Computed values

rev-vdW-DF2//r2SCAN+rVV10 predicts that the reaction Mg* + 2 F* + 2 PMe3(g) → Mg vacancy + MgF2(PMe3)2(g) at a top Mg atom (originally bonded to 5 F) on (110) MgF2 (1.58 nm² cell) (remark: not checked against measurements) has an overall ΔE per removed atom of 3.70 eV.

HSE06-D3(BJ)//r2SCAN+rVV10 predicts that the reaction Sc* + 3 F* + 3 Sn(acac)2(g) → Sc vacancy + Sc(acac)3(g) + 3 SnF(acac)(g) at a top Sc atom (originally bonded to 6 F) on ScF3(100) at its sixfold site (1.62 nm² cell) (remark: r2SCAN+rVV10 missed its lab check on which materials etch; includes a rearrangement of the surface; the vacancy's form may be peculiar to r2SCAN+rVV10) has an overall ΔE per removed atom of 3.06 eV.

rev-vdW-DF2//r2SCAN+rVV10 gives the reaction Y* + 3 HCOOH(g) → Y vacancy holding 3 H + Y(HCOO)3(g) at a top Y atom (originally bonded to 5 O) on pristine bixbyite Y2O3(111) surface (1.94 nm² cell) (remark: r2SCAN+rVV10 missed its lab check on which materials etch) an overall ΔE per removed atom of -0.76 eV.

r2SCAN+rVV10 gives the reaction Al* + 3 F* + 2 pyridine(g) → AlF3(py)2(g) (py = pyridine) at the added Al atom (originally bonded to 5 F) on α-AlF3(01-12) with one added AlF3 unit (1.92 nm² cell) (remark: not checked against measurements) an overall ΔE per removed atom of 0.61 eV.

ωB97M-V//r2SCAN+rVV10 gives the reaction Hf* + 4 F* + HNMe2(g) → Hf vacancy + HfF3(NMe2)(g) + HF(g) at a top Hf atom (originally bonded to 6 F) on HfF4(100) (1.52 nm² cell) (remark: r2SCAN+rVV10 missed its lab check on which materials etch) an overall ΔE per removed atom of 4.78 eV.

RPBE//r2SCAN+rVV10 gives the etch reaction ZnO(s) + 2 HCl(g) + TMEDA(g) → ZnCl2(TMEDA)(g) + H2O(g) (TMEDA = tetramethylethylenediamine) of bulk solid phase of ZnO (P63mc) (remark: only r2SCAN+rVV10 has a lab check's verdict) an overall ΔE per removed atom of -1.87 eV.

rev-vdW-DF2//r2SCAN+rVV10 predicts that the etch reaction ZrF4(s) + 2 iPrOH(g) → ZrF2(OiPr)2(g) + 2 HF(g) of bulk solid phase of ZrF4 (C2/c) (remark: only r2SCAN+rVV10 has a lab check's verdict) has an overall ΔE per removed atom of 2.61 eV.

ωB97M-V//r2SCAN+rVV10 gives the reaction Zr* + 4 F* + 2 SiI4(g) → Zr vacancy + ZrF2I2(g) + 2 SiFI3(g) at a top Zr atom (originally bonded to 6 F) on β-ZrF4(100) (1.54 nm² cell) (remark: r2SCAN+rVV10 missed its lab check on which materials etch) an overall ΔE per removed atom of 3.05 eV.

r2SCAN+rVV10 predicts that the reaction Ga* + 3 F* + Hacac(g) → Ga vacancy + GaF2(acac)(g) + HF(g) at a top Ga atom (originally bonded to 6 F) on sixfold-coordinated site on GaF3(01-12) (2.01 nm² cell) (remark: this method missed its lab check on which materials etch) has an overall ΔE per removed atom of 3.57 eV.

RPBE//r2SCAN+rVV10 gives the etch reaction Ru(s) + 2 Hacac(g) → Ru(acac)2(g) + H2(g) of crystalline Ru (P63/mmc) (remark: only r2SCAN+rVV10 has a lab check's verdict) an overall ΔE per removed atom of 2.38 eV.

HSE06-D3(BJ)//r2SCAN+rVV10 predicts that the reaction La* + 3 Cl* + 3 CH4(g) → La vacancy + La(CH3)3(g) + 3 HCl(g) at a top La atom (originally bonded to 8 Cl) on (10-10) LaCl3 (1.96 nm² cell) (remark: r2SCAN+rVV10 missed its lab check on which materials etch) has an overall ΔE per removed atom of 13.35 eV.

RPBE//r2SCAN+rVV10 gives the reaction Al* + 3 F* + 3 Si(CH3)3(OCH3)(g) → Al vacancy + Al(OCH3)3(g) + 3 SiF(CH3)3(g) at a top Al atom (originally bonded to 4 F and 2 O) on amorphous AlOF (in a rebuilt form of the surface, 1.39 nm² cell) (remark: r2SCAN+rVV10 missed its lab check on which materials etch; one site of one small amorphous model) an overall ΔE per removed atom of 2.86 eV.